r2SCAN run on SrFrF3 (space group Pm-3m, No. 221), neutral Fr vacancy defect (Vac_Fr), 35-atom cell finished: total magnetization of the cell = 1 μB, maximum site-projected spin moment = 0.056 μB